Computed values

PBEsol predicts that Y2Pb (P4/nmm) has a second-order elastic constant C44 of 31.70 GPa, an isotropic Poisson ratio (VRH) of 0.244, a longitudinal wave velocity of the polycrystalline aggregate of 3.784 km/s, an aggregate shear-wave velocity V_S of 2.201 km/s and a Debye temperature from elastic constants of 237.7 K.
SevenNet-l3i5 (machine-learned potential) predicts that GdCuO2 (gadolinium copper oxide) (R-3m, no. 166) has a second-order elastic constant C44 of 12.59 GPa and an isotropic Poisson ratio (VRH) of 0.378.
SevenNet-0 (machine-learned potential) predicts that the V-Mo-Ir compound V2MoIr9 (P4/mmm, no. 123) has a second-order elastic constant C44 of 127.7 GPa, an isotropic Poisson ratio (VRH) of 0.364, a longitudinal wave velocity of the polycrystalline aggregate of 4.811 km/s, an aggregate shear-wave velocity V_S of 2.224 km/s and a Debye temperature from elastic constants of 306.9 K.
EAM (force field) gives the Mg-W-Pt compound Mg3WPt12 (P4/mmm, no. 123) a second-order elastic constant C44 of 58.34 GPa, an isotropic Poisson ratio (VRH) of 0.400, a longitudinal wave velocity of the polycrystalline aggregate of 3.872 km/s, an aggregate shear-wave velocity V_S of 1.579 km/s and a Debye temperature from elastic constants of 212.5 K.